- CH3CHC adsorbed on Mo(110): rev-vdW-DF2 (remark: some starts fell apart, so it may be short-lived) shortest adsorbate-to-substrate C–Mo bond distance 2.11 Å, shortest adsorbate-to-substrate H–Mo bond distance 2.09 Å, d$_{max}$(C-C) within the adsorbate 1.52 Å, maximum C-H bond length within the adsorbate 1.15 Å